First-principles data

compound & space group & system & functional & remark & result \\
\hline
Ga$_{3}$YN$_{4}$ & P$\bar{4}$3m & - & PET-MAD-S 1.6 (machine-learned potential) & - & bulk modulus 159 GPa \\
HfSnS$_{2}$Se$_{2}$ & P3m1 & at 1 GPa & optB88-vdW & - & calculated smallest direct gap 1.323 eV \\
TaTiAl$_{2}$ & I4/mmm & - & PET-OMAD-S (machine-learned potential) & - & ΔH$_{f}$ -0.34 eV per atom \\
W2S3Se & P3m1 & - & r2SCAN+rVV10 & doubtful: it includes the strain energy of another functional's geometry & ΔH$_{f}$ -0.87 eV per atom \\
MgSnO$_{2}$ & P4mm & at 2 GPa & PET-OMat-S+D3(BJ) (machine-learned potential) & - & minimum optical phonon frequency ω$_{min}$ at the Γ point (imaginary modes negative) 203.2 cm^-1 \\
Cs2Cd3N2S & P6/mmm & - & PET-OMat-S (machine-learned potential) & - & C$_{11}$ 52.32 GPa; C$_{12}$ 54.55 GPa; C$_{13}$ 3.52 GPa; C$_{33}$ 17.61 GPa; C$_{44}$ 0.10 GPa \\
Li4Au2GaPb & R3m & - & MACE-MPA-0 (machine-learned potential) & - & bulk modulus 49 GPa \\
Hf$_{4}$Ta$_{3}$ & Imm2 & at 6 GPa & DFT (LDA) & - & a-axis length 2.826 Å; b 4.618 Å; cell length c 19.82 Å; density 16.14 g/cc; average nearest-neighbor distance 2.780 Å; shortest bond length from Hf to its first coordination sphere 2.761 Å \\